Simulation summary

crystal  space group  case  theory  remark  kink formation energy E_k [meV]  average thermal kink spacing estimated at 25 °C for non-interacting kinks [nm]  average thermal kink spacing estimated at 200 °C for non-interacting kinks [nm]  average thermal kink spacing estimated at 400 °C for non-interacting kinks [nm]
copper  Fm-3m  kink in the close-packed type-B ledge, whose riser is a triangular microfacet, on the (111) surface, using the kinked (13 15 7) surface without reconstruction, kink separation 8.8 Å, terraces of width 7.3 Å  RPBE on rescaled PBEsol geometries  the same calculation in r2SCAN+rVV10 missed its lab check; not converged with the slab's thickness or the k-mesh  108  8.6  2.0  1.1